HSE06 gives the point defect Os_Hf in monoclinic hafnia in P21/c, No. 14 (charge 0, spin 1, about C1 symmetry, nucleus: O with 1 Os at 1.94 Å and 2 Hf at 2.06 to 2.17 Å, 1.94 Å from the atom with the most spin) an isotropic ¹⁷O hyperfine constant A_iso of -3.79 MHz, an electron–nuclear dipolar coupling constant T for ¹⁷O (A∥ = A_iso + 2T) of -5.27 MHz, an e²qQ/h for ¹⁷O of -4.14 MHz, a quadrupole asymmetry parameter of 0.41, a spin density integrated over the atom's Voronoi cell of 0.112 electrons and an integrated s spin density inside the atomic PAW sphere of 0.001 electrons.
DD-PBE0 on HSE06 geometries gives a Hf_Zr-Mg_Zr pair in monoclinic zirconium dioxide in P21/c, No. 14 (charge -1, spin 1/2, about C1 symmetry, nucleus: O with 1 Mg at 2.18 Å, 1 Zr at 2.20 Å and 1 Hf at 2.23 Å, with the most spin) (remark: this charge is never the stable one) an isotropic ¹⁷O hyperfine constant A_iso of -40.9 MHz, an electron–nuclear dipolar coupling constant T for ¹⁷O (A∥ = A_iso + 2T) of -125 MHz, an e²qQ/h for ¹⁷O of -14.8 MHz and a spin density integrated over the atom's Voronoi cell of 0.856 electrons.
PBEsol on HSE06 geometries gives a Sn_Si-Cu_i pair in quartz (silicon dioxide) in P3221, No. 154 (charge 0, spin 1/2, about C1 symmetry, nucleus: O with 1 Si at 1.60 Å and 1 Sn at 1.96 Å, 1.96 Å from the atom with the most spin) (remark: this charge is never the stable one) an isotropic ¹⁷O hyperfine constant A_iso of -68.1 MHz, an electron–nuclear dipolar coupling constant T for ¹⁷O (A∥ = A_iso + 2T) of -16.7 MHz, an e²qQ/h for ¹⁷O of -4.15 MHz and a spin density integrated over the atom's Voronoi cell of 0.104 electrons.
r2SCAN on HSE06 geometries gives the point defect Cr_Ti in rutile titania in P42/mnm, No. 136 (charge 0, spin 1, about C2 symmetry, nucleus: O with 1 Cr at 1.76 Å and 2 Ti at 2.09 Å, 1.76 Å from the atom with the most spin) (remark: in a test radical the isotropic part was over 25% off the all-electron value) an isotropic ¹⁷O hyperfine constant A_iso of 8.23 MHz and an electron–nuclear dipolar coupling constant T for ¹⁷O (A∥ = A_iso + 2T) of 9.06 MHz.
HSE06 gives the point defect Mn_Ti in tetragonal STO (charge -1, spin 2, about C1 symmetry, nucleus: O with 1 Mn at 1.92 Å, 1 Ti at 1.96 Å and 4 Sr at 2.70 to 2.79 Å, 1.92 Å from the atom with the most spin) (remark: some of the distortion may be the host's own) an isotropic ¹⁷O hyperfine constant A_iso of 0.20 MHz, an electron–nuclear dipolar coupling constant T for ¹⁷O (A∥ = A_iso + 2T) of 1.64 MHz, an e²qQ/h for ¹⁷O of -3.29 MHz, a quadrupole asymmetry parameter of 0.10, a spin density integrated over the atom's Voronoi cell of 0.019 electrons and an integrated s spin density inside the atomic PAW sphere of -0.001 electrons.
HSE06 predicts that a N_O-Vac_Y pair in cubic yttria (charge -3, spin 1/2, on the Y site with 6 O at a mean 2.28 Å, about C1 symmetry, nucleus: O with 4 Y at 2.27 to 2.29 Å, 3.15 Å from the atom with the most spin) has an isotropic ¹⁷O hyperfine constant A_iso of -1.75 MHz, an electron–nuclear dipolar coupling constant T for ¹⁷O (A∥ = A_iso + 2T) of -1.16 MHz, an e²qQ/h for ¹⁷O of -0.85 MHz, a quadrupole asymmetry parameter of 0.49, a spin density integrated over the atom's Voronoi cell of 0.005 electrons and a p contribution to the site's PAW-sphere spin magnetisation of 0.005 electrons.
DD-PBE0 on HSE06 geometries gives Y on Al's site next to interstitial O in alpha-Al2O3 in R-3c (charge -1, spin 1/2, about C1 symmetry, nucleus: O with 3 Al at 1.79 to 1.90 Å and 1 Y at 2.11 Å, 3.86 Å from the atom with the most spin) (remark: this charge is never the stable one) an isotropic ¹⁷O hyperfine constant A_iso of -11.5 MHz, an electron–nuclear dipolar coupling constant T for ¹⁷O (A∥ = A_iso + 2T) of -5.26 MHz, an e²qQ/h for ¹⁷O of 3.39 MHz and a spin density integrated over the atom's Voronoi cell of 0.026 electrons.
PBEsol on HSE06 geometries predicts that Hf on La's site next to a vacancy of O in hexagonal La2O3 in P-3m1 (charge -2, spin 3/2, on the O site with 4 La at a mean 2.39 Å, about C3v symmetry, nucleus: O with 1 Hf at 2.02 Å and 3 La at 2.43 to 2.67 Å, 2.67 Å from the atom with the most spin, mean of 3 alike) (remark: the ground state is unsure) has an isotropic ¹⁷O hyperfine constant A_iso of -0.34 MHz, an electron–nuclear dipolar coupling constant T for ¹⁷O (A∥ = A_iso + 2T) of -1.00 MHz, an e²qQ/h for ¹⁷O of -1.52 MHz and a spin density integrated over the atom's Voronoi cell of 0.097 electrons.